DFT results

formula & space group & system & method & remark & result \\
\hline
TaNbC2 & P4/nmm & - & HSE12 & - & density of states N(E) averaged over approximately E$_F$ ± 0.4 eV 0.256 states/eV per atom \\
ordered Sn$_{0.5}$Ge$_{0.5}$S$_{0.5}$Te$_{0.5}$ & #6 & neutral Ge vacancy defect ($\mathrm{Vac_{Ge}}$), calculated in a cell of 32 atoms & LDA & - & calculated ε(lowest unoccupied) − ε(highest occupied) 0.000 eV \\
Ca$_3$Ga$_2$Ge$_2$ & #71 & (100)-oriented surface, 10.1 Å thick film & HSE06 & - & electron work function 3.85 eV \\
Zn$_2$HgBeS$_4$ & R3m & - & PBEsol & without LO-TO splitting & maximum zone-center phonon frequency (no LO-TO splitting) 590 cm^-1 \\